Q: What does HSE06 + transition-state theory with r²SCAN prefactors give for an O vacancy in amorphous In-Zn oxide (In:Zn = 1:5) (remark: a learned potential made the glass; not checked against measurements)?
A: The std. dev. over samples of the defect's diffusion activation energy, q = +2, 100–400 °C is 0.26 eV.